Computed values

Lu2LaIn5Ga4 (Pmm2, orthorhombic), neutral antisite lanthanum on the indium sublattice (LaIn) (site 5 of 5), 24-atom supercell by revPBE → density of states N(E) averaged over approximately E_F ± 0.4 eV 0.461 states/eV per atom
ordered Ni2Ge0.5Si0.5 (Pmn2_1, orthorhombic), aluminum substituting for silicon (AlSi), 1 out of 4 by DFT-PBEsol → density of states N(E) averaged over approximately E_F ± 0.4 eV 0.444 states/eV per atom
ordered Sn0.2Si0.1Ge0.7 (Cm, monoclinic), neutral tin vacancy (VSn) (next to 3 Ge and 1 Si), 30-atom supercell by revTPSS → density of states N(E) averaged over approximately E_F ± 0.4 eV 0.225 states/eV per atom
WGeSi (P4/mmm, tetragonal) by DFT-PBEsol → density of states N(E) averaged over approximately E_F ± 0.4 eV 0.204 states/eV per atom
Ni3Fe (I4/mmm, tetragonal) by DFT-PBE → density of states N(E) averaged over approximately E_F ± 0.4 eV 1.006 states/eV per atom, spin polarization near the Fermi level -55.39 %, largest local magnetic moment (spin contribution) 2.816 Bohr magnetons [measured: Ni3Fe (Cu3Au type (L1_2), Pm-3m): ordered moment 2.97 μB (for Fe, 298 K, neutron diffraction and magnetization)]
SnSi4C3Ge2 (P3m1), neutral Ge-on-C antisite (site 2 of 3), 30-atom cell by DFT-PBEsol → density of states N(E) averaged over approximately E_F ± 0.4 eV 0.156 states/eV per atom
AlIn (P4/mmm) by rSCAN → density of states N(E) averaged over approximately E_F ± 0.4 eV 0.405 states/eV per atom
BaRu2P2 (I4/mmm, tetragonal), neutral boron interstitial (B_i), 25-atom supercell by DFT-r2SCAN → density of states N(E) averaged over approximately E_F ± 0.4 eV 0.335 states/eV per atom
NbSn3S6Se2 (P-3m1, trigonal) by PBE+D3(BJ) → density of states N(E) averaged over approximately E_F ± 0.4 eV 0.243 states/eV per atom
IrGa3 (P42/mnm) by SCAN → density of states N(E) averaged over approximately E_F ± 0.4 eV 0.123 states/eV per atom
GeSb2Se4 (R-3m, rhombohedral) by DFT (LDA) → density of states N(E) averaged over approximately E_F ± 0.4 eV 0.408 states/eV per atom
ZrOs2 (P6_3/mmc, hexagonal), neutral antisite zirconium on the osmium sublattice (ZrOs) (6-fold site), 36-atom supercell by DFT-PBE → density of states N(E) averaged over approximately E_F ± 0.4 eV 0.958 states/eV per atom
Ni6CuIn5 (Pmm2) by DFT-r2SCAN → density of states N(E) averaged over approximately E_F ± 0.4 eV 0.478 states/eV per atom
B2 rhodium aluminide (Pm-3m, cubic) by PW91 (remark: doubtful) → density of states N(E) averaged over approximately E_F ± 0.4 eV 0.305 states/eV per atom
In6N5P (P3m1, trigonal), tin substituting for indium (SnIn) (site 6 of 6), with 16.7% tin by PBE+D2 → density of states N(E) averaged over approximately E_F ± 0.4 eV 0.155 states/eV per atom
ordered Ta0.5Nb0.5W (P2/m, monoclinic), zirconium substituting for tantalum (ZrTa), with 12.5% zirconium by AM05 → density of states N(E) averaged over approximately E_F ± 0.4 eV 0.691 states/eV per atom
W3Ge2Si4 (Fmm2), neutral W vacancy (next to 4 Ge and 6 Si), 27-atom cell by DFT-PBE → density of states N(E) averaged over approximately E_F ± 0.4 eV 0.198 states/eV per atom
TiTaRu2 (P4/mmm, tetragonal), niobium substituting for titanium (NbTi), 1 out of 8 by DFT-PBEsol → density of states N(E) averaged over approximately E_F ± 0.4 eV 0.931 states/eV per atom
ZnAl3C3 (R3m), Cd substituting for Zn, 14.3% Cd by DFT-r2SCAN (remark: doubtful) → density of states N(E) averaged over approximately E_F ± 0.4 eV 0.386 states/eV per atom
Si3CGe2 (Cm), B substituting for C (site 2 of 2), 1 in 6 by DFT-PBEsol → density of states N(E) averaged over approximately E_F ± 0.4 eV 0.096 states/eV per atom
scandium monotelluride (P6_3/mmc, hexagonal) by DFT-PBEsol → density of states N(E) averaged over approximately E_F ± 0.4 eV 0.597 states/eV per atom
Be3Ni (I4/mmm), neutral Ni vacancy, 36-atom cell by DFT-r2SCAN → density of states N(E) averaged over approximately E_F ± 0.4 eV 0.243 states/eV per atom
AuAg12In3 (Pmmm), Cd substituting for Ag (site 5 of 5), 8.33% Cd by DFT-r2SCAN → density of states N(E) averaged over approximately E_F ± 0.4 eV 0.280 states/eV per atom
rhombohedral Sb (R-3m) by rSCAN (remark: doubtful) → density of states N(E) averaged over approximately E_F ± 0.4 eV 0.139 states/eV per atom